| Crystal | System | Functional | Remark | Result |
|---|---|---|---|---|
| F-43m InP (110) covered by Fm-3m BaF2 (110) | - | r2SCAN+rVV10 | - | work of separation per unit area 0.67 J/m2; minimum interfacial distance 2.23 Å; interfacial dipole shift -2.70 eV |
| Fm-3m HgF2 (110)/Cmm2 V2MoO8 (010) interface | - | r2SCAN+rVV10 with HSE06 band edges | - | valence band offset of HgF2 with respect to V2MoO8 -0.70 eV; conduction band offset of HgF2 with respect to V2MoO8 -0.16 eV |
| substitutional S on Ge or Si sites at the Si0.5Ge0.5/Si(110) interface | 2D concentration of 1.19×10¹⁴ atoms per cm² | r2SCAN | the alloy is an ordered stand-in | E_rel of an interstitial in bulk Si vs. the main interface site 0.15 eV; substitutional impurity energy in the bulk of the silicon, referenced to the principal interfacial site 0.07 eV; relative energy when substituting for Si in the 5th Si atomic layer (main interface site = 0) 0.07 eV; site energy when replacing a host atom in the third silicon atomic layer, with the main interface site taken as zero 0.07 eV; ΔE (substituting for Si in Si atomic layer 2, relative to the main interface site) 0.06 eV; substitutional impurity energy in the first atomic plane of silicon, referenced to the principal interfacial site 0.11 eV |
| I213 Hg3S2Cl2(100) on P-4m2 CdZnTe2(001) [zincblende (100)] | - | r2SCAN+rVV10 | - | work of separation per unit area 0.80 J/m2; minimum interfacial distance 2.37 Å; interfacial dipole shift 0.36 eV |
| I4_1/a HfGeO4 (001) covered by P6_3/mmc Ti (0001) | - | r2SCAN+rVV10 | - | minimum interfacial distance 1.94 Å; interfacial dipole shift 0.39 eV |
| Pm-3m ScPd3(100) on Pa-3 RuS2(100) | - | r2SCAN+rVV10 | - | minimum interfacial distance 2.36 Å; interfacial dipole shift -0.40 eV |
| Pm-3m Ca3SnO(100) on I-42d SiO2(001) | - | r2SCAN+rVV10 with HSE06 band edges | - | valence band offset of Ca3SnO with respect to SiO2 7.19 eV; conduction band offset of Ca3SnO with respect to SiO2 -0.40 eV |
| P-4m2 InGaP2 (100) [zincblende (110)]/Fm-3m CdO (100) interface | - | r2SCAN+rVV10 with HSE06 band edges | - | valence band offset of InGaP2 with respect to CdO 1.47 eV; conduction band offset of InGaP2 with respect to CdO 2.37 eV |
| P-4m2 CdZnTe2 (112) [zincblende (110)]/I-42d ZnSnSb2 (110) interface, lattice match 2 | - | r2SCAN+rVV10 with HSE06 band edges | not checked against measurements | valence band offset of CdZnTe2 with respect to ZnSnSb2 -0.73 eV; conduction band offset of CdZnTe2 with respect to ZnSnSb2 0.43 eV |
| Pmmn Cu3Al(001) on Fm-3m TiN(100) | - | r2SCAN+rVV10 | - | work of separation per unit area 1.69 J/m2; minimum interfacial distance 2.06 Å; Φ(Cu3Al) − Φ(TiN) 1.94 eV |
| Pa-3 SrN2O6(100) on Fdd2 Ag2O3(010) | - | r2SCAN+rVV10 | - | work of separation per unit area 0.73 J/m2; minimum interfacial distance 2.07 Å; interfacial dipole shift 1.50 eV |
| diamond (110)–LaRh2 interface | - | r2SCAN with HSE06 band edges | this method failed its lab check | n-type Schottky barrier height 4.21 eV; p-type Schottky barrier height 1.09 eV |
| Cmcm Al2TiO5 (010) covered by Pm-3m Ni3Si (110) | - | r2SCAN+rVV10 | this method failed a lab check: work of separation | work of separation per unit area 1.59 J/m2 |
| S in place of Si at the interface of NiSi(100) on Si(111) | 1.3×10¹⁴ per cm² | HSE06 | an idealized interface; the same calculation in r2SCAN failed its lab check | electron barrier height 0.39 eV; Schottky barrier height to p-type material, φ_Bp 0.76 eV |
| Cl_i at the TiSi(101)/Si(001) interface | 2D concentration of 0.84×10¹⁴ atoms per cm² | r2SCAN | another sort of site lies lower; an idealized interface; this method failed its lab check | segregation energy relative to bulk silicon -0.98 eV; segregation energy from bulk TiSi -2.13 eV; electron barrier change due to interface doping, Φ_Bn(doped) − Φ_Bn(clean) -0.12 eV |
| Cmcm CrB (010)/P2_1/c As2Se3 (010) | - | r2SCAN+rVV10 with HSE06 band edges | this method failed a lab check: a barrier's change between two metals on one substrate | n-type Schottky barrier height 1.10 eV; p-type Schottky barrier height 0.87 eV |